Simulation summary

Task: estimate the r2SCAN result for As1 Sc4 Se4 in I4/m.
Answer: rigidity modulus 46 GPa and E-modulus 112 GPa

Q: What does r2SCAN give for Na1 O8 Sr6 in P2₁/m?
A: The calculated energy gap is 0.66 eV.